Task: estimate the PBE0-D3(BJ)//ωB97X-D3(BJ) result for the electron-induced heterolytic cleavage ZrH2Cl → ZrH2⁺ + Cl⁻ in the gas phase (remark: not checked against measurements; a structure keeps a stray imaginary mode).
Answer: 0 K thermochemical threshold energy 8.76 eV

Q: What does binary-encounter-Bethe (BEB) theory on Hartree-Fock orbitals with an ωB97M-V threshold give for gaseous PH2Ph (name: phenylphosphine) (remark: not checked against measurements)?
A: The peak total electron-impact ionisation cross-section is 16.6 Å² and the energy of the electron-impact ionisation cross-section maximum is 70 eV.

Q: What does rev-vdW-DF2//r2SCAN+rVV10 give for trichloro(cyclopentadienyl)hafnium adsorbed on amorphous SiO2 with a methylated surface, used as a model of SiOCH, having 2.8 Si-CH3 and 1.4 OH per square nanometer (slab cell with a surface area of 1.45 nm²) (remark: not checked against measurements; one patch of a glass that a learned potential made; the slab may have a lower form)?
A: The molecular ΔE_ads (negative for binding) is -0.62 eV.

Task: estimate the HSE06 result for Si dangling bond (Ge, O, Si back bonds) near the interface in HfO2/SiO2/Si0.75Ge0.25(001) strained to match Si (depth 0.6 Å in Si0.75Ge0.25 from interface 1, upper Si0.75Ge0.25(001)/SiO2 interface) (remark: one site in one model; this method failed its lab check on Si and SiC).
Answer: effective correlation energy U for defect charge q = 0 0.86 eV

Task: estimate the B3LYP-D4/C-PCM result for the aqueous cleavage of the Hf-N bond of Hf(NH2)3-NHHf(NH2)3 (a cluster model of a nitrogen-rich nitride of Hf) by H2O2 (keeping its O-O bond) (1 M etchant, 3 more waters treated explicitly, bond from the metal to the incoming group forms first) (remark: this method missed its lab check; rough, as its top isn't a saddle; the metal has fewer neighbors than in many solids, so may react far more easily than its film; the metal may hold too few waters; ωB97M-V's barriers on metals are below measured ones; forms with a further bridge, which can be much lower, were left out).
Answer: ΔG at 25 °C from the lower to the upper of the two points defining the ωB97M-V barrier 36.6 kJ mol⁻¹

Task: estimate the rev-vdW-DF2//r2SCAN+rVV10 result for the reaction TiCl4* → Ti vacancy + TiCl4(g) at a top Ti atom (originally bonded to 4 O and 2 F) on fluorinated anatase TiO2(101), with 10.3 F per nm² (A = 1.16 nm² per surface cell) (remark: not checked against measurements; a state may be metastable).
Answer: ΔE_des of the etch product 1.61 eV

Task: estimate the transition-state theory on HSE06-D3(BJ)//r2SCAN+rVV10 result for the reaction Hf(NMe2)4 → HfC8H24N4(H)* (in which the surface's O-H bond parts, with what it took from the surface in brackets; Hf(NMe2)4 = tetrakis(dimethylamido)hafnium) at a full inhibitor layer of trichloro(propyl)silane (bound by Si(nPr)Cl3 + H* → SiC3H7Cl2* + HCl; 2.5 per nm²), less one molecule per cell, on non-crystalline HfO2 with 6.7 surface OH groups per square nanometer (supercell area 1.19 nm², p_gas = 10 Pa) (remark: not checked against measurements; one patch of a glass that a learned potential made; with estimated vibrations).
Answer: common logarithm of the forward reaction rate coefficient (per second, from the adsorbed state) at 250 °C 10.0

Q: What does RPBE//rev-vdW-DF2 give for Ta(NH2)F5 adsorbed on N-terminated ε-TaN(10-11) (remark: the same calculation in rev-vdW-DF2 missed its lab check; a bond is so stretched that an adsorbate may be little more than its pieces; some starts fell apart, so it may be short-lived)?
A: The formation energy (reference phases: Ta(s), HF(g), NH3(g), H2(g)) is -7.15 eV.

Q: What does RPBE//rev-vdW-DF2 give for the reaction chain-C6* → 2 CCC* on Si-terminated C54-TiSi2(111) (chain-C6: a chain of bare carbon atoms) (remark: not checked against measurements; the surface itself rearranges)?
A: The ΔE_rxn (species adsorbed separately) is 0.34 eV.

Q: What does optB88-vdW//rev-vdW-DF2 give for *CHCHCH → *CHCHC + *H on RuAl(100) (Al-terminated) (remark: the same calculation in rev-vdW-DF2 missed its lab check)?
A: The activation barrier relative to the adsorbed reactant is 1.63 eV.

Q: What does CCSD(T)//PBE0-D3(BJ) give for the gas-phase reaction Ta(CH3)3Cl2 → Ta(CH3)2Cl2 + CH3 (remark: not checked against measurements)?
A: The reaction enthalpy Δ_rH at T = 298 K is 247.8 kJ mol⁻¹.

Task: estimate the r2SCAN result for an oxygen monovacancy next to an interstitial hydrogen atom (V_O–H_i) in rutile tin dioxide (charge +1, C2v symmetry, local vibrational mode: the highest of 3) (remark: the H fills the vacancy).
Answer: kinetic energy distribution (KED) fraction for the H atom in the defect 0.92, fractional contribution to the kinetic energy of the mode from one oxygen atom located 2.56 Å from the defect hydrogen 0.04 and vibration angle of the defect's H atom with respect to the c-axis 90 °

Task: estimate the r2SCAN+rVV10 result for Ir_5 cluster on monolayer MoTe2 (minimum-energy surface-parallel geometry) (remark: the flat form isn't level).
Answer: min. d(Ir–Ir), intracluster 2.45 Å, minimum distance to surface Te atoms 2.46 Å, Σq_Bader over the cluster atoms -1.35 e, Hirshfeld net spin population N↑ − N↓ of the cluster 2.9 μB and cluster adhesion energy referenced to the unrelaxed gas-phase cluster in its supported shape (positive means bound) 7.04 eV

Task: estimate the RPBE result for hexagonal CaPt5 (P6/mmm, No. 191) (remark: not checked against measurements).
Answer: ρλ along the a axis at constant λ 14.5 ×10⁻¹⁶ Ω m², resistivity–mean free path product for transport along c, constant-λ approximation 8.67 ×10⁻¹⁶ Ω m² and directionally averaged resistivity–mean free path product, constant-λ approximation 11.9 ×10⁻¹⁶ Ω m²

Task: estimate the RPBE//rev-vdW-DF2 result for the reaction Ru(EtCp)2* → Ru(cyclo[C(CHCH3)CHCHCHCH])(EtCp)* + H* on Ru(0001) precovered with 3.8 NH per nm² (1.59 nm² cell) (remark: the reactant is unbound in this method, so this means little).
Answer: activation barrier relative to the adsorbed reactant 0.82 eV

Task: estimate the RPBE on rescaled rev-vdW-DF2 geometries result for a single N-for-Cu substitution 1.0 Å under the terminating Al plane of θ-CuAl2(001) (structural relaxation displaces nitrogen from the site) (remark: the same calculation in rev-vdW-DF2 missed its lab check on pure metals; metastable, as a structure with a displaced host atom lies lower; reference state: metastable, as the impurity lies lower away from the site).
Answer: energy of segregation from the corresponding site 3.5 Å deep to this site (negative if favorable) -0.97 eV